Compound; Space group; Case; Theory; Remark; Result
Mo(110)/m-HfO2(010)/Mo(110) stack with 5.6 extra O atoms per nm²; -; "O atom (bonded to 3 Hf at 2.07 to 2.13 Å; 2.3 Å from the defect's centre; 3.7 Å into the monoclinic HfO2(010) from the electrode's outer plane) at an O vacancy (1.7 Å into the monoclinic HfO2(010) from the electrode's outer plane) in a stack"; PBEsol ΔSCF on r²SCAN geometries; "atoms' shifts narrowly missed their lab check; one small model of the interface"; "O 1s core-level shift (CLS) referenced to the same atom in the defect-free cell 0.16 eV; O 1s initial-state shift referenced to the same atom without the defect 0.33 eV; final-state relaxation contribution to the O 1s BE shift vs. the same atom with no defect -0.17 eV"
glassy InGaZnO4; -; "O atom (neighbours Ga at 1.89 Å (which has 3 O), Zn at 1.99 Å (4 O), Zn at 2.04 Å (4 O), In at 2.25 Å (5 O); 2.82 Å from the defect) at an O vacancy holding one H (charge 0; as H on metal; the missing O was bonded to 1 In, 1 Ga and 2 Zn; nearest metals Ga at 2.0 Å, Zn at 2.2 Å, In at 2.3 Å, Zn at 2.4 Å and In at 3.5 Å)"; r2SCAN meta-GGA; "not checked against measurements; a learned potential made the glass; it may ionize in a larger cell; this form is never the stable one in HSE06"; "¹⁷O isotropic hyperfine coupling constant -138 MHz; oxygen-17 principal hyperfine parameter A of smallest magnitude -127 MHz; oxygen-17 principal hyperfine parameter A of intermediate magnitude -128 MHz; largest-magnitude ¹⁷O A-tensor principal component -160 MHz"
monoclinic HfO2; P21/c; La on Hf's site next to Si on Hf's site, charge -1, atom: Si with 4 O at 1.63 to 1.70 Å, part of the defect; PBEsol ΔSCF on r²SCAN geometries; "such values missed their lab check; the frozen core may make Si's shifts 10 to 20% too large"; Si 2p XPS chemical shift vs. Si on the Hf site (q = 0) -0.33 eV
hydroxyl-covered monoclinic ZrO2(001) with a bridging OH density of 7.5 × 10¹⁴ cm⁻²; -; "surface O atom (bonded to H and 2 Zr, and to Hf of the adsorbate; level with the adsorbate-free surface's top heavy atom) beside the adsorbed product of the step O-H* + Hf(NMe2)4 → O-Hf(NMe2)3* + HNMe2, at a coverage of 0.93/nm²"; r²SCAN ΔSCF on r²SCAN+rVV10 geometries; "its lab check passed, but had no case like this; the product may have lower forms"; "E_B(O 1s) (adsorbate-free surface E_vac = 0, calibrated to one experimental line) 536.92 eV; ΔBE(O 1s) vs. the substrate peak 1.90 eV; initial-state contribution to the O 1s core-level shift relative to the substrate peak 0.87 eV; final-state component of the O 1s CLS (referenced to the substrate line) 1.03 eV"
bare cubic TaN(100), distorted; -; "C atom (bonded to 2 H and 2 C; 2.9 Å above the adsorbate-free surface's top heavy atom) of intact adsorbed Ru(EtCp)2, coverage 0.65 per nm²"; r²SCAN on r²SCAN+rVV10 geometries; "the thin slab distorts; the surface is metastable, as it has a lower form; a lower magnetic state wasn't used; partly dissociated, with a bond stretched by over 18%; a bond of the surface opens"; "ground-state partial charge on C from Bader analysis 0.02 e; Q_Bader of C (final state, incl. core-hole charge) -1.10 e; core-hole-induced increase in the adsorbate's Bader electron count (overestimates CT) 0.58"
HCOOH(ads) → COOH(ads) + H(ads) on acetylacetonate-covered Ir(211) (1.6 ligands/nm²); -; 1.82 nm² cell, acac: acetylacetonate; optB88-vdW//rev-vdW-DF2; "the same calculation in rev-vdW-DF2 missed its lab check on clean surfaces' barriers; the layer rearranges into a lower form than its reference; the layer has a lower arrangement that the search missed; counts from the reactant's rearranged layer; the top may be too high, as its layer is in a higher form than the reactant's; the search may have missed a lower arrangement of the layer"; activation barrier relative to the adsorbed reactant 0.32 eV
non-crystalline In–Ga–Zn oxide with [In]:[Ga]:[Zn] = 5:1:6; -; "O atom (bonded to 2 In and 1 Zn; 3.55 Å from the defect) at interstitial H (charge -1; as a hydroxyl; nearest metals Zn at 2.5 Å, Zn at 2.6 Å, Ga at 2.6 Å, Zn at 2.7 Å and Zn at 3.0 Å)"; HSE06 on r²SCAN geometries; "such values missed their lab check; a learned potential made the glass; it may ionize in a larger cell; metals trap two of the electrons, and in HSE06 such forms are almost never as stable as charge +1; includes a lasting rearrangement of the glass"; ¹⁷O C_Q 5.05 MHz
Si-Si bond oxidation by H2O2 in water (silicon cluster model Si(SiH3)(OH)2-SiH3); -; 1 further explicit water, etchant at 1 mol/L, an alternative to the lowest path found, one-step oxidation; DLPNO-CCSD(T)/CBS//B3LYP-D4 plus ωB97M-V/SMD solvation; this method missed its lab check; Gibbs free energy barrier at 25 °C (largest rise from the reactants or any preceding minimum) 104.4 kJ/mol
I loss from SiI2* to give SiI* and I* on the Si-terminated (10-12) facet of NbSi2 already carrying 15.6 Si adatoms per nm²; -; 1.53 nm² of surface per periodic cell; harmonic transition-state theory on optB88-vdW//rev-vdW-DF2; "the same calculation in rev-vdW-DF2 missed its lab check on clean surfaces' barriers; the surface itself rearranges; the layer rearranges into a lower form than its reference; an adsorbed state may be short-lived; the layer has a lower arrangement that the search missed; the layer is metastable"; "log10 k_fwd (s⁻¹) at 200 °C 11.8; log10 k_fwd (s⁻¹) at 300 °C 12.0; log10 k_fwd (s⁻¹) at 400 °C 12.1; log10 of the backward rate constant in site⁻¹ s⁻¹ at 300 °C and unit coverages 7.9"
HfSiO4; I41/amd; F on O's site next to Y on Hf's site, charge 0; r2SCAN meta-GGA; such values missed their lab check; "oxygen 1s initial-state chemical shift in binding energy, referenced to the perfect lattice and averaged over the 2 atoms in the lower-valued of 2 distinct sets lying 3.5 Å from the centre of the defect 0.34 eV; initial-state O 1s core-level binding energy shift relative to the pristine crystal for an atom 3.5 Å from the defect center (higher value of 2 inequivalent site types at that distance) 0.44 eV"
wurtzite AlN(0001) capacitor with short-circuited Pt(111) electrodes; -; 8 cation planes thick, fcc Pt strained to fit the film, abrupt single-domain model, with 2/3 N added for each outermost cation at its top interface, polarized toward the top interface; LDA on r²SCAN+rVV10 geometries; "not checked against measurements; an electrode reconstructed; an electrode reconstructed in the reference capacitor"; Φ_n(top interface) − Φ_n(stoichiometric top interface) -0.14 eV
reaction of HF(aq) with the low-k SiOCH model cluster Si(OH)3-CH3 that cleaves the Si–C bond; -; 4 further explicit waters, etchant at 1 mol/L, a second alternative to the lowest path found, dissociative path; r²SCAN-D4/SMD//B3LYP-D4; "this method missed its lab check; rough, as a constrained structure stands in for a saddle"; Gibbs free energy barrier at 25 °C (largest rise from the reactants or any preceding minimum) 159.8 kJ/mol
first intermediate in the aqueous cleavage of the Ge-O bond of GeF3-OSi(OH)3 (a cluster model of a silicate of Ge) by HF2⁻; -; "3 further explicit waters, etchant at 1 mol/L, associative path; at this point: adduct"; B3LYP-D4/C-PCM; -; Ge-O bond distance (bond to the leaving group) 1.760 Å
α-cristobalite SiO2(101) with 4.9 single silanols per nm²; -; "band of the O-H stretch of weakly hydrogen-bonded OH bonded to Si (the higher in wavenumber of 2 such; 3 modes per cell) at the reacting site before the step O-H* + SiMe3Cl → O-SiMe2Cl* + CH4, 1.6 nm² cell"; rev-vdW-DF2; -; mean bond distance of the stretching bonds 0.976 Å
In-Ga-O in the amorphous phase (In:Ga at. ratio 2:1); -; "O atom (neighbours Ga at 1.85 Å (which has 4 O), In at 2.08 Å (5 O), In at 2.31 Å (5 O); 2.19 Å from the defect) at an O vacancy (charge +2; the missing O was bonded to 2 In and 2 Ga; nearest metals In at 2.1 Å, Ga at 2.2 Å, In at 2.2 Å, Ga at 2.5 Å and Ga at 3.7 Å)"; r²SCAN with a full core hole; "such values missed their lab check; a learned potential made the glass"; "chemical shift of the O K absorption edge onset vs. the same atom with the defect absent -0.78 eV; O K-edge XAS spectral centroid relative to that of the same atom in the absence of the defect -0.15 eV"
zircon-type ZrSiO4; -; Ni diffusing interstitially, path: the lowest for long-range travel along one line, charge +2; r2SCAN meta-GGA; "the supercell may bias an open shell's anisotropy; not checked against measurements"; "ΔP_min, lowest principal value of the transition-state elastic dipole tensor less the orientational average of the ground-state one (P > 0 for expansion) -1.0 eV; intermediate principal component of the activation elastic dipole, saddle point minus orientation-averaged ground state (positive if it expands the crystal) 3.3 eV; largest principal value of the saddle-point elastic dipole tensor relative to the orientationally averaged ground-state dipole tensor (positive for lattice expansion) 6.6 eV"